Calculated properties

intermetallic PrHg2 (P6/mmm, No. 191) / PBE (remark: not the ground state) / density of states within about 0.2 eV of the Fermi level: 1.909 states/eV per atom / mean Fermi velocity: 1.596 10⁵ m/s / spin polarisation near the Fermi level: 78.53 % / largest spin moment on one atom: 2.254 μB
rock-salt zirconium nitride, (001) surface plane, 11.5 Å film / LDA / density of states within about 0.2 eV of the Fermi level: 0.352 states/eV per atom